First-principles data

We ran HSE on a P–N defect pair (P_{C}–N_{i}) in 4H-SiC (lowest-energy structure taken separately for each charge) (remark: the pair may not be bound; not checked against measurements) and found that its lowest principal value of the force dipole tensor at defect charge q = +2, Fermi level at the top of the valence band (positive when it dilates the crystal) is 1.6 eV, its intermediate principal value of the force dipole tensor (elastic dipole, positive for dilation of the crystal) in the +2 charge state, E_F at the valence band top is 29.1 eV and its largest principal elastic dipole component, q = +2, Fermi level referenced to and set at the VBM (positive sign for lattice dilation) is 47.9 eV.